{"compound": "LaIn5Al", "space_group": "P4/mmm", "method": "r²SCAN", "resistivity times mean free path along worst axis [×10⁻¹⁶ Ω m²]": 13.3}
{"compound": "NiRh3Al4", "space_group": "P4/mmm", "method": "r²SCAN", "states at the Fermi level [per eV per atom]": 0.38}
{"compound": "CuTb2LiO2Se2", "space_group": "P-4m2, no. 115", "method": "r²SCAN", "remark": "4f levels left out", "energy above hull [meV/atom]": 4, "density [g/cm³]": 7.23}
{"compound": "Nb2P4O15", "space_group": "P21, no. 4", "method": "HSE06", "computed band gap [eV]": 5.34}
{"compound": "Pt2Mg", "space_group": "C2/m, no. 12", "method": "r²SCAN", "volume [Å³/atom]": 15.4}
{"compound": "RbK2PaS4", "space_group": "P2/m", "method": "r²SCAN+rVV10", "field gradient Vzz (Rb) [×10²¹ V/m²]": -6.58, "field gradient's asymmetry (Rb)": 0.67, "quadrupole coupling size (Rb) [MHz]": 21.2, "highest NQR line (Rb) [MHz]": 11.4, "field gradient Vzz (Pa) [×10²¹ V/m²]": -30.7, "field gradient's asymmetry (Pa)": 0.97}
{"compound": "Sn4Au3CuSr2", "space_group": "P-4m2, no. 115", "method": "r²SCAN", "quadrupole coupling size (Cu) [MHz]": 5.58, "highest NQR line (Cu) [MHz]": 2.79}
{"compound": "ZnPdSr3", "space_group": "P21/m, no. 11", "method": "r²SCAN", "volume [Å³/atom]": 34.9}
{"compound": "Au2MnCuO6", "space_group": "C2/c, no. 15", "method": "r²SCAN+U", "mean electron effective mass [m_e]": 1.70}
{"compound": "Ta5Mo4Au", "space_group": "P4/mmm", "method": "r²SCAN", "plasma frequency [eV]": 4.48, "rms Fermi velocity [×10⁵ m/s]": 3.78, "resistivity times mean free path [×10⁻¹⁶ Ω m²]": 11.1, "lowest plasma frequency [eV]": 3.82, "highest plasma frequency [eV]": 4.77, "resistivity times mean free path along best axis [×10⁻¹⁶ Ω m²]": 9.42}
{"compound": "Co3TeO8", "space_group": "R-3m", "method": "HSE06", "computed least direct gap [eV]": 2.12}
{"compound": "Pd6AgGa", "space_group": "P4/mmm", "method": "r²SCAN", "states at the Fermi level per eV per atom of its element (Pd 4d)": 1.01, "states at the Fermi level per eV per atom of its element (Ag 4d)": 0.11, "states at the Fermi level per eV per atom of its element (Ga 4s)": 0.12, "states at the Fermi level per eV per atom of its element (Ga 4p)": 0.22}
{"compound": "Al2BaSiS6", "space_group": "P1, no. 1", "method": "r²SCAN", "gap slope with pressure [meV/GPa]": -89.2, "computed gap slope with log volume [eV]": 3.26, "computed least direct gap slope with log volume [eV]": 3.10, "hydrostatic bulk modulus [GPa]": 36.6}
{"compound": "YRb2P2S7", "space_group": "C2, no. 5", "method": "r²SCAN+rVV10 shifted to the HSE06 gap", "refractive index at 589 nm (at 28° from a)": 2.16, "refractive index at 589 nm (along b)": 2.24, "refractive index at 589 nm (at 47° from c)": 2.29}
{"compound": "Pt4ZrLa2Ge3", "space_group": "P-4m2, no. 115", "method": "r²SCAN", "electrons per atom (filled shells, Pt 5d)": 8.9, "band centre from the Fermi level (filled shells, Pt 5d) [eV]": -3.89, "electrons per atom (filled shells, Ge 4s)": 1.4, "band centre from the Fermi level (filled shells, Ge 4s) [eV]": -9.28, "electrons per atom (filled shells, Ge 4p)": 2.9, "band centre from the Fermi level (filled shells, Ge 4p) [eV]": -3.64}
{"compound": "Ag3PoF7", "space_group": "Cm, no. 8", "method": "r²SCAN shifted to the HSE06 gap + spin-orbit coupling", "refractive index at long wavelengths": 1.80, "electronic permittivity": 3.25, "refractive index at 589 nm": 1.85, "birefringence at long wavelengths": 0.028, "birefringence at 589 nm": 0.034, "Abbe number": 22}